Computed values

YbZnPb (P63mc) was studied in GAM (remark: doubtful: it includes the strain energy of another functional's geometry), where its formation energy equals -0.03 eV per atom.